Simulation summary

Ba8O24Sb4Zr3 [No. 221]
functional: DFT-r2SCAN
strain at the best match to Ge(001) that keeps its symmetry: 3.3 %
strain at the best simple match to Ge(001) that keeps its symmetry: 3.3 %
strain at the best simple match to Ge(001): 3.3 %